First-principles data

Task: estimate the hybrid DFT (HSE06) result for a neutral vacancy on the Ga sublattice (5-fold site) in orthorhombic Ga3Pd4La2Si (C222) (30-atom cell).
Answer: average DOS within approximately ±0.4 eV of the Fermi level 0.423 states/eV per atom

Q: What does hybrid DFT (HSE06) give for a Sc-for-Yb substitution in hexagonal Hg2Yb (P6/mmm) (1 in 12)?
A: The average DOS within approximately ±0.4 eV of the Fermi level is 0.368 states/eV per atom.